Simulation summary

Ba3TiO5 [I4/mcm]; DFT-r2SCAN; atomic volume: 17.7 Å³ per atom
ordered Hg0.5Zn0.5Te [P3m1]; rev-vdW-DF2; formation energy per atom: -0.22 eV/atom
CuAu-ordered GaSb0.5As0.5; DFT-PBEsol (remark: without LO-TO splitting); highest Γ-point phonon frequency: 237 cm⁻¹
ordered In0.8Ga0.2Sb [R3m], at p = 1.5 GPa; DFT-PBE; volumetric change: -3.568 %